Compound, Symmetry, System, Theory, Remark, Result
ordered Cs₀.₅K₁.₅Se₃, Cm, -, GGA-PBEsol, -, V/N 30.7 Å³ per atom
ordered AlAs₀.₇₅P₀.₂₅, P-43m, -, PBEsol0, -, theoretical largest energy gap near the Fermi level 2.606 eV; theoretical gap between the highest occupied and lowest unoccupied levels 2.606 eV
AgAuIn, F-43m, -, GGA-PBEsol, doubtful, isotropic aggregate VS 0.325 km s⁻¹; elastic Debye temperature θD 39.77 K
Al₄AsPSb₂, Cm, "(0 1 0) surface, thickness t = 10.4 Å", r²SCAN, -, theoretical minimum direct energy gap 1.100 eV